r2SCAN with HSE06 band edges gives Fe_Zr in monoclinic O2Zr (space group P2_1/c) (dopant-favourable growth limit, (Δμ_Fe, Δμ_Zr) = (-2.59, -9.04) eV with respect to the elements) (remark: not checked against measurements) a defect formation energy at the valence band maximum (q = +2) of 0.32 eV, a defect formation energy at the valence band maximum (q = +1) of 0.93 eV, a defect formation energy at the valence band maximum (q = 0) of 2.08 eV, a defect formation energy at the valence band maximum (q = -1) of 3.37 eV, a defect formation energy at the valence band maximum (q = -2) of 7.09 eV and a defect formation enthalpy with the Fermi energy at midgap of 0.77 eV. r²SCAN predicts that N at the Σ3(111)[1-10] symmetric tilt CTB of fcc Cu (interstitial occupancy, solute areal density of 3.01×10¹⁴ cm⁻²) has a shortest N–Cu interatomic distance of 1.91 Å, a Bader partial charge on the N solute of -1.25 e and an expansion normal to the boundary relative to the clean boundary of 0.18 Å. r2SCAN+rVV10//rev-vdW-DF2 predicts that the reaction MoCp(CO)2(NO)* → MoCp(CO)(NO)* + CO* on Mo(110) precovered with 11.4 O per nm² (1.75 nm² cell) (remark: this method puts whole depositions too far uphill; the layer rearranges into a higher form than its reference, and a lower one may exist; the layer has a lower arrangement that the search missed) has a ΔE_rxn (species adsorbed separately) of -0.91 eV. r²SCAN predicts that a Ga atom (bonded to 5 O; 3.75 Å from the defect) at an O vacancy holding one H (charge -1; as H on metal; the missing O was bonded to 2 In and 1 Ga; nearest metals In at 1.4 Å, In at 1.9 Å, Ga at 2.2 Å, In at 3.4 Å and In at 3.4 Å) in amorphous In-Ga oxide (In:Ga = 2:1) (remark: not checked against measurements; a learned potential made the glass; metals trap two of the electrons, and in HSE06 such forms are almost never as stable as charge +1; without the cell's charged background, about 0.2 eV higher per unit of positive charge; with the core hole its sign may differ) has an initial-state ΔBE(Ga 1s) vs. the Ga mean in the defect-free film of 0.36 eV and an initial-state ΔBE(Ga 1s) vs. the same atom without the defect of 0.53 eV. r2SCAN+rVV10 predicts that a vacuum-separated HfO2 (101) slab containing 5 cation planes and constructed from the tetragonal structure (space group P42/nmc) (indices w.r.t. 3.6×3.6×5.2 Å cell, O swapped for 2 F on both sides, 2× per side per 45 Å²) (remark: not checked against measurements; it may have no barrier to the lower form; only metastable) has an average nearest-neighbour bond length in cation plane 1 counted inwards from the surface (mean of upper and lower faces) of 2.069 Å, an average nearest-neighbour bond length in cation plane 2 counted inwards from the surface (mean of upper and lower faces) of 2.122 Å and an average nearest-neighbour bond length in cation plane 3 counted inwards from the surface (mean of upper and lower faces) of 2.129 Å. HSE06 predicts that TiNiSi-type LaPtSn (space group Pnma) (DFT-r2SCAN optimised structure, b_0 < a_0 < c_0) has a ⟨v_F⟩ of 4.50 ×10⁵ m/s. B2GP-PLYP-D3(BJ)//ωB97X-D3(BJ) predicts that the gas-phase ion-pair formation e⁻ + TiCp(OMe)3 → TiCp(OMe)2⁺ + OCH3⁻ + e⁻ (remark: not checked against measurements) has a thermodynamic energy threshold E_thr at 0 K of 8.39 eV. HSE06+rVV10 on r2SCAN+rVV10 geometries predicts that Na adatom on free-standing 1H-WS2 monolayer with a WS_6 vacancy, one W removed with all six nearest S (adsorption geometry, 74-atom sheet under periodic boundary conditions) has a highest occupied molecular orbital (HOMO) energy with respect to the vacuum on the atom's side of the sheet of -5.75 eV and an absolute LUMO level on the vacuum scale, atom side of -5.01 eV. optB88-vdW//r2SCAN+rVV10 predicts that bis(2,4-dimethylpentadienyl)ruthenium adsorbed on amorphous Ta2O5 with 4.7 OH per nm² (1.27 nm² cell) (remark: not checked against measurements; one patch of a glass that a learned potential made; the slab has a lower form) has an E_ads of the molecule (negative = bound) of -1.50 eV. ωB97M-V//r2SCAN+rVV10 predicts that the reaction La* + 3 F* + 2 CH3COOH(g) → La vacancy + LaF(CH3COO)2(g) + 2 HF(g) at a top La atom (originally bonded to 9 F) on LaF3 surface with (0001) orientation (1.33 nm² surface cell) (remark: r2SCAN+rVV10 missed its lab check on which materials etch) has an overall reaction energy per removed atom of 6.11 eV. r²SCAN gives one H atom captured in an O vacancy in a-InGaZnO_x (In:Ga:Zn = 1:1:4) (total charge +1, r(H–Zn)₁ = 1.64 Å, r(H–Zn)₂ = 1.73 Å, r(H···O) = 2.80 Å to the nearest O) (remark: a learned potential made the glass; this method's wavenumbers just missed their lab check) a highest harmonic vibrational frequency of H of 1518 cm-1 and a Bader charge of H of -0.43 e. r2SCAN molecular dynamics predicts that the recoil ejection of TiO from the surface of initially bare TiN(100), then modified (N replaced by 2 O: 2.8 per nm²) (kick along the outward normal to the group TiO as a whole, which has 3 Ti-N and 2 Ti-O bonds to the surface and whose Ti lies 1.64 Å below the highest atom, 0.71 nm² cell at 0 K) (remark: not checked against measurements; the threshold for a recoil of one of its atoms alone could be quite different) has a threshold recoil energy E_th of 6.66 eV and a recoil threshold energy normalised by the frozen-atom removal energy of 0.96. r2SCAN+rVV10 predicts that the removal of one surface atom as GaCl3(g) on initially bare GaAs(110), after adsorbing 11.8 Cl per nm² (1.35 nm² cell) (remark: not checked against measurements; a rebuilt layer, which a real surface needn't reach; an upper bound) has an E_removal (easiest site found, any ligands from the surface) of 0.73 eV. r2SCAN+rVV10 predicts that MoCl5 adsorbed on a full inhibitor layer of phenylphosphonic acid (bound by PhPO3H2 + OH* → PC6H6O3* + H2O; 3.4 per nm²), less one molecule per cell, on amorphous SiO2 surface with an OH density of 4.1 nm⁻² (1.45 nm² supercell) (remark: not checked against measurements; one patch of a glass that a learned potential made; the slab has a lower form) has an E_ads of the molecule (negative = bound) of -1.80 eV. transition-state theory on r2SCAN+rVV10 (no better than guessing on published processes) gives the initial uptake of GeH4 with no inhibitor on Si(100) (bare, buckled dimers, p(2×2)) vs. Al2O3 (amorphous, 7.2 OH nm⁻²) (p_precursor = 10 Pa) (remark: this method missed its lab check on sticking probabilities; first steps on ideal surfaces, not a film's selectivity; one patch of a glass that a learned potential made; the limits are for a further step that takes 1 s or no time; the slab has a lower form; this approach missed its lab check on selectivity; uptake on Al2O3 is rough; uptake on bare Si may be too low) a decadic logarithm of the rate of uptake on adsorbate-free Si normalised to that on Al2O3 (lower bound, 400 °C) of 7.4, a decadic logarithm of the rate of uptake on adsorbate-free Si normalised to that on Al2O3 (lower bound, 500 °C) of 6.4, a decadic logarithm of the rate of uptake on adsorbate-free Si normalised to that on Al2O3 (lower bound, 600 °C) of 5.2, a log₁₀ of the bare Si to Al2O3 uptake-rate ratio at 400 °C (upper limit) of 11.1, a log₁₀ of the bare Si to Al2O3 uptake-rate ratio at 500 °C (upper limit) of 9.8 and a log₁₀ of the bare Si to Al2O3 uptake-rate ratio at 600 °C (upper limit) of 8.5. HISS gives ordinary Zn–O bond in the vicinity of the interface of amorphous SiO2 on amorphous InGaZnO4 (0.6 Å into the amorphous SiO2 from interface 1, total charge 0, reaction: among the atoms of Zn-O + NH3, a step that breaks In-O, In-O, Zn-O, Zn-O, Zn-O, Si-N and N-H and forms In-O, Zn-N, Zn-O, Zn-N and O-H) (remark: one path at one site in one model; may include a change elsewhere in the stack; not checked against measurements) a reaction energy ΔE_r (E_FS − E_IS) of 2.39 eV. CCSD(T)//ωB97X-D3(BJ) gives gaseous WOCl2 (name: dichlorooxotungsten) (remark: not checked against measurements; a ground state's spin is unsure) a vertical ionisation energy (VIE) of 8.91 eV, a first adiabatic ionization energy of 8.69 eV, an EA_vert of 1.97 eV and an adiabatic electron affinity of 2.05 eV. optB88-vdW//rev-vdW-DF2 predicts that adsorbed CHCHCHC on Si–Ti-terminated C54-TiSi2(131) (lattice constants ordered a < b < c) (remark: the same calculation in rev-vdW-DF2 missed its lab check) has a formation energy w.r.t. CH4(g) + H2(g) of 3.51 eV. RPBE//rev-vdW-DF2 predicts that C2H5 on Co/Si-terminated CoSi(100) (remark: the same calculation in rev-vdW-DF2 missed its lab check) has a formation energy w.r.t. CH4(g) + H2(g) of 1.48 eV. transition-state theory on r2SCAN+rVV10 gives MoCl5 adsorbed on a full inhibitor layer of (dimethylamino)trimethylsilane (bound by SiMe3(NMe2) + H* → SiC3H9* + C2H7N; 3.4 per nm²), less one molecule per cell, on amorphous TiO2 with 4.1 OH per nm² (1.46 nm² cell, gas at 10 Pa) (remark: not checked against measurements; one patch of a glass that a learned potential made; with estimated vibrations) a log10 θ_eq of the intact molecule at 400 °C, neglecting reactions of -8.1. r²SCAN predicts that GaLi2Rh (space group F-43m) (remark: not checked against measurements) has a Drude plasma frequency squared, (ħω_p,D)² of 44.6 eV². PBEsol + Boltzmann transport with a constant mean free path gives Ag3Pt (space group Pm-3m) (r2SCAN-optimized geometry) (remark: not checked against measurements) a [ρ(B) − ρ(0)]/ρ(0) (orbital, B ⊥ J, mean of three axes, Bλ = 100 T nm) of 1.8 %, a [ρ(B) − ρ(0)]/ρ(0) (orbital, B ⊥ J, mean of three axes, Bλ = 1000 T nm) of 22 %, a relative resistivity change from orbital motion in a longitudinal magnetic field, averaged over three axes at Bℓ = 100 T nm of 0.15 % and a relative resistivity change from orbital motion in a longitudinal magnetic field, averaged over three axes at Bℓ = 1000 T nm of 2.5 %. r2SCAN-D4//ωB97X-D3(BJ) predicts that the gas-phase dissociative ionization e⁻ + YHEt2 → YHEt⁺ (rearranged) + C2H5 + 2 e⁻ (remark: not checked against measurements) has a thermodynamic energy threshold E_thr at 0 K of 8.14 eV. LAK with a full core hole on r2SCAN geometries predicts that an O atom (neighbours Ga at 1.85 Å (which has 5 O), In at 2.08 Å (5 O), In at 2.24 Å (6 O), Zn at 2.31 Å (5 O)) in amorphous In-Ga-Zn-O (In:Ga:Zn = 2:1:2) (pristine, quenched model 2, 1 eV broadening, energies calibrated against the measured ZnO peak) (remark: such values missed their lab check; a learned potential made the glass) has an O K-edge absorption threshold (taken at a cross-section of 0.25 Mb) of 531.76 eV, an O K-edge XAS centroid (528–548 eV) of 538.72 eV, an oxygen K-edge absorption peak energy (1st of 4 peaks) of 533.4 eV, an O K-edge absorption peak energy (2nd of 4 peaks) of 535.0 eV, an O K-edge XAS peak energy E_peak (3rd of 4) of 539.6 eV and an oxygen K-edge absorption peak energy (4th of 4 peaks) of 546.6 eV. ωB97M-V/SMD//B3LYP-D4 gives the second transition state in the aqueous cleavage of the Si-O bond of Si(OH)2-O in the ring Si(OH)2O(Si(OH)2O)2 (a cluster model of strained SiO2) by acid hydrolysis with H3O⁺ (3 further explicit waters, etchant at 1 mol/L, associative path; at this point: H transfer) a Wiberg bond index of the Si–O bond to the leaving group of 0.42, a net atomic charge of the silicon centre from intrinsic atomic orbitals of 1.90 e and an IAO charge on the leaving O of -0.90 e. optB88-vdW//rev-vdW-DF2 gives the reaction Al(CH3CH(CH2)CH3)2(iPr-amd)* → Al(CH3CH(CH2)CH3)(iPr-amd)* + CH3CH(CH2)CH3* on Al/Co-terminated CoAl(110) (iPr-amd: N,N'-diisopropylacetamidinate) (remark: the same calculation in rev-vdW-DF2 missed its lab check; further bonds break past the saddle) an intrinsic activation energy of the surface step, from the adsorbed reactant of 0.10 eV and a transition-state energy referenced to the vapor-phase reactant of -1.35 eV. PBE0-D3(BJ)//ωB97X-D3(BJ) gives the gas-phase ion-pair formation e⁻ + ZnH(SMe) → ZnH⁺ + SMe⁻ + e⁻ (remark: not checked against measurements) a thermodynamic energy threshold E_thr at 0 K of 9.50 eV. DLPNO-CCSD(T)/CBS//B3LYP-D4 plus ωB97M-V/SMD solvation gives the aqueous cleavage of the Si-Si bond of SiH(SiH3)(OH)-SiH3 (a cluster model of silicon) by HF2⁻ (3 further explicit waters, etchant at 1 mol/L, associative path) (remark: this method missed its lab check) a relative Gibbs energy of the post-reaction complex (25 °C, separated reactants as zero) of -98.5 kJ/mol. PBE0-D3(BJ) predicts that the gas-phase reaction SiH3(NHiPr) → SiH3 + NHiPr (remark: not checked against measurements) has a reaction enthalpy for bond cleavage at 298 K of 384.6 kJ/mol and a ΔS_rxn at 298 K and 1 bar of 169 J/(mol K). r²SCAN gives an O atom (bonded to 3 In and 1 Ga; 2.84 Å from the defect) at interstitial H (charge -1; as H on metal; nearest metals In at 1.7 Å, In at 2.1 Å, In at 3.1 Å, Ga at 3.2 Å and Ga at 3.4 Å) in amorphous In-Ga-Zn-O (In:Ga:Zn = 4:1:1) (remark: such values missed their lab check; a learned potential made the glass; usually not the lowest form at this charge) a nuclear quadrupole coupling constant C_Q of ¹⁷O of -2.46 MHz and a η_Q of 0.87. ωB97M-V/C-PCM//B3LYP-D4 predicts that the aqueous cleavage of the Si-O bond of SiF-O at a corner of the cage Si4O6, whose other corners bear H (a cluster model of SiO2) by acid hydrolysis with H3O⁺ (1 M etchant, 3 more waters treated explicitly, associative channel, distinct from the lowest-lying path found) (remark: this method missed its lab check; probably too high, as the hydronium must stay beside the bond) has a Gibbs free energy of activation ΔG‡ at 25 °C for the greatest climb from the reactants or any previously reached minimum of 76.7 kJ/mol. r²SCAN gives Ge substituting for Zr at the I2 intrinsic stacking fault on (0001) in Zr (space group P6_3/mmc) a nearest-neighbour distance of Ge at the site closest to the fault plane of 3.084 Å, a distance between Ge and its closest neighboring atom, far from the fault of 3.083 Å and a V_rel (far from the fault) of -12.2 Å³.